Calculated properties

r2SCAN meta-GGA run on O-site Cl dopant in amorphous InGaZnO (In/Ga/Zn = 10/1/1), charge +1, as a chloride ion, with Cl bonded to In at 2.50 Å, In at 2.64 Å (remark: a learned potential made the glass) finished: highest local vibrational mode frequency of the defect (harmonic, frozen host) = 255 cm-1, Bader charge q_Bader of that Cl = -0.64 e
r2SCAN meta-GGA run on O-site Cl dopant in amorphous InGaZnO (In/Ga/Zn = 4/2/3), charge +1, as a chloride ion, with Cl bonded to In at 2.46 Å, In at 2.73 Å (remark: a learned potential made the glass) finished: highest local vibrational mode frequency of the defect (harmonic, frozen host) = 271 cm-1, Bader charge q_Bader of that Cl = -0.66 e